Calculated properties

* Ta3Nb3C4N2 (C2): DFT-PBE energy of formation -0.52 eV per atom
* ordered W₀.₈Mo₀.₂C (Cm), neutral C vacancy (site 5 of 5), 30-atom cell: DFT-r2SCAN density of states within about 0.4 eV of the Fermi level 0.229 states/eV per atom
* HfZr2CN2 (I4mm), (110) surface, 9.2 Å film: DFT (LDA) (remark: doubtful: it includes the strain energy of another functional's geometry) surface energy 1.90 J/m²
* Ga₃AsSb₂ (Pm), Sn at the Ga position (site 3 of 6), 1 in 12: MACE-MPA-0 (machine-learned potential) substitution energy 0.53 eV
* zinc-blende CdTe (F-43m), (110) surface, 9.4 Å film: HSE06@PBE ionization potential 5.74 eV [measured: ionisation energy = 5.78 eV ((110) face, photothreshold)]
* ordered Hf₀.₅Zr₀.₅S₁.₅Se₀.₅ (P3m1): r2SCAN+D3(BJ) lattice constant a 3.673 Å, lattice constant c 11.89 Å
* BaGa₂As₂ (P2₁/c), (010)-oriented surface, 19.7 Å film: HSE06@PBE theoretical band gap 1.42 eV
* Co₃NiSi₈ (Pmmm), As at the Si position (next to 4 Co), 1 in 16: DFT-r2SCAN substitution energy 0.86 eV